First-principles data

| Compound | System | Theory | Remark | Result |
|---|---|---|---|---|
| CHCHCC(ads) → CHCC(ads) + CH(ads) on Ru(10-15) | - | RPBE//rev-vdW-DF2 | not checked against measurements | ΔrE for separately adsorbed species -0.13 eV |
| barium- and tantalum-doped TiO2 anatase (1 Ba and 2 Ta in place of titanium in 16 formula units) | space group P1, fully optimized lattice, most stable atomic arrangement found, axes referred to ideal anatase with a ≤ b | r2SCAN+rVV10 | not checked against measurements; the cell is polar, so this may be a frozen ferroelectric's response; includes local shifts around the defects | ionic polarization calculated from formal charges 4.5 μC cm⁻² |
| polar orthorhombic (Pca21) HfO2 with Ti on 6.25% of the cation sites | coherent with the (001) plane of the polar phase at -2% biaxial strain, in its own most stable orientation, one SQS supercell (Hf30Ti2O64) | DFT (LDA) | not checked against measurements | energy relative to the polar orthorhombic Pca2_1 film -22.8 meV per formula unit |
| hydrogenated amorphous silicon, with 10% H (modelled as H12Si108) | one NH3 molecule, at one cell's lowest site, centred 2.73 Å from the nearest atom of the undisturbed glass, closest contact H to H 1.85 Å | PBE0-D3(BJ) on r2SCAN+rVV10 geometries | not checked against measurements; a learned potential made the glass; bonds of the glass change | E_sol (vs. free gas, < 0 if bound) -1.26 eV |